Compound; Space group; System; Theory; Result
Au2Ag3 (0 0 1) surface; Immm; 7.2 Å thin film; PBEsol; surface energy σ 1.15 J m⁻²
V2W7 (10-10) surface; P-3m1; 15.2 Å thin film; HSEsol; calculated band gap 0.00 eV